Computed values

Ge2La6Si (#71) was studied in DFT-r2SCAN, where its nearest-neighbour Ge–Ge distance equals 2.48 angstrom, its La–Ge nearest-neighbor distance equals 3.08 angstrom and its La–Si nearest-neighbor distance equals 3.15 angstrom.
Within r2SCAN+rVV10, C24H26Cl2CoN4O16 (#2) is found to have a site-projected magnetic moment of Co of 2.57 Bohr magnetons.
Mo4Nb5W (#123) was studied in DFT-r2SCAN, where its volume-specific absorption cross-section σ_abs/V of a small sphere in H₂O (400–700 nm) equals 12 μm²/μm³ and its volume-specific absorption cross-section σ_abs/V of a small sphere in H₂O (700–1350 nm) equals 3.8 μm²/μm³.
Within r2SCAN+rVV10, Fe4Te3Se (P1) is found to have an elastic constant C44 of 12.0 GPa, an elastic constant C55 of 28.0 GPa, an elastic constant C66 of 13.3 GPa, an elastic constant C14 of -0.3 GPa, an elastic constant C15 of -0.5 GPa and an elastic constant C16 of -1.1 GPa.
Al9Au2Y3 (#71) was studied in DFT-r2SCAN, where its Au–Al nearest-neighbor distance equals 2.57 angstrom, its nearest-neighbour Al–Al distance equals 2.58 angstrom and its Y–Al nearest-neighbor distance equals 3.10 angstrom.
Within r2SCAN+rVV10, CsI6K5 (#12) is found to have a zz component of the Cs electric-field-gradient tensor in its principal axis system of 0.51 ×10²¹ V/m², an EFG asymmetry parameter η at the Cs site of 0.08, a magnitude of the Cs quadrupole coupling constant of 0.042 MHz and a position of the highest-frequency peak in the cesium NQR spectrum of 0.009 MHz.
Within r2SCAN+rVV10, C32H32N2O4Zn (C2) is found to have a cell volume per atom of 9.1 A^3/atom.
Within r2SCAN+rVV10, F2OTe (#52) is found to have an energy spacing of the two uppermost valence bands of 0.29 eV.
La2O11Ti4 (#15) was studied in DFT-r2SCAN, where its hole effective mass along the b axis equals 3.4 m_e, its m* of holes at 7° from the c-axis equals 4.0 m_e and its m_h at 7° to the (100) plane normal equals 9.5 m_e.
Within DFT-r2SCAN, La2Pt3RuSi4 (#115) is found to have a cell volume per atom of 18.0 A^3/atom.
MgPt2Sn3Sr2 (#8) was studied in DFT-r2SCAN, where its optical reflectivity R at 450 nm equals 47 %, its optical reflectivity R at 550 nm equals 48 %, its optical reflectivity R at 633 nm equals 49 % and its optical reflectivity R at 650 nm equals 49 %.
Within DFT-HSE06, Ca3S7Sn2 (#55) is found to have a calculated minimum direct energy gap of 1.59 eV, a calculated electronic band gap E_g with SOC included of 1.44 eV and a calculated lowest direct bandgap including spin-orbit interaction of 1.59 eV.
FeMnZn2 (#139) was studied in DFT-r2SCAN, where its ε_1 at 633 nm equals -2.9 and its ε_2 at 633 nm equals 15.
Within r2SCAN+rVV10 shifted to the HSE06 gap, S2Sb (#4) is found to have a n_b(589 nm) of 3.42, a refractive index nearly perpendicular to (100) at a wavelength of 589 nm of 3.93 and a principal index of refraction at λ = 589 nm with vibration direction 7° from c of 4.09.
Within DFT-r2SCAN, AgO8S2Sb (#148) is found to have an electron DOS mass m_de of 0.67 m_e, an effective density of states for electrons at T = 300 K of 1.4e+19 cm⁻³, an energy separation between the two lowest conduction bands of 0.78 eV, an effective hole mass of 4.2 m_e, a hole DOS mass m_dh of 13 m_e and a 300 K effective density of valence-band states N_V of 1.2e+21 cm⁻³.
Ta5Ge3C (P63/mcm) was studied in DFT-r2SCAN (remark: metallic, and in good metals electrons carry most of the heat), where its bulk modulus divided by modulus of rigidity equals 1.88, its speed of sound (longitudinal) equals 5.16 km/s, its S-wave velocity V_S equals 2.88 km/s, its Debye-averaged speed of sound equals 3.20 km/s, its Debye temperature (Θ_D) equals 386 K and its minimum lattice thermal conductivity κ_min equals 0.99 W m⁻¹ K⁻¹.